| formula | symmetry | case | lab value | functional | remark | result |
|---|---|---|---|---|---|---|
| Mo₂SSe₂Te | P3m1 | - | - | PBE+D3(BJ) | - | lattice constant a 3.296 Å; lattice parameter c 12.76 Å |
| Ti3VCN | Imm2 | (100) surface, 4.1 Å film | - | optB88-vdW | doubtful: it includes the strain energy of another functional's geometry | γ_surf 2.27 J m-2 |
| Sb4SeTe5 | C2/m | sheet, 1 layer | - | rev-vdW-DF2 | - | IP 5.13 eV |
| (001) fcc Au surface | - | slab thickness = 4.1 Å | Au (fcc, Fm-3m): mean surface energy = 1.4 J/m² | PBE | doubtful: it includes the strain energy of another functional's geometry | γ_surf 1.30 J m-2 |
| RhNiAs | P4/nmm | neutral As vacancy (VAs), 24-atom cell, chemical potentials of the pure elements | - | LDA | doubtful: it includes the strain energy of another functional's geometry | defect formation energy 4.10 eV |
| (11-20) ordered W₀.₂₅Mo₀.₇₅N surface | P-6m2 | slab thickness = 7.1 Å | - | PBEsol | - | electronic density of states near the Fermi level (within about 0.2 eV) 0.586 states/eV per atom |
| NbMoB4 | P6/mmm | - | - | SevenNet-l3i5 (machine-learned potential) | - | ΔE_f -0.49 eV atom⁻¹ |
| HfTiGeSi3 | C2 | (100) surface, 8.6 Å film | - | LDA | - | electronic density of states near the Fermi level (within about 0.2 eV) 0.485 states/eV per atom |